Calculated properties

At the SCAN level, La3SnP4 (Pm-3m) (remark: doubtful: the cell and its end members may not have kept one structure) shows an energy of mixing from SnP and LaP in the Fm-3m structure of 104.0 meV/atom.
At the PBEsol level, SnLaP2 (P4/mmm) (remark: doubtful: the cell and its end members may not have kept one structure) shows an energy of mixing from SnP and LaP in the Fm-3m structure of 151.8 meV/atom.